At the SevenNet-0 (machine-learned potential) level, Mo1 O6 Sn1 Sr1 in P312 shows an average volume per atom of 15.0 A^3/atom.
According to r2SCAN meta-GGA, C1 N2 Nb4 in I4/mmm (biaxial ε∥ = -1.5%, (001) plane) has an average volume per atom of 11.9 A^3/atom.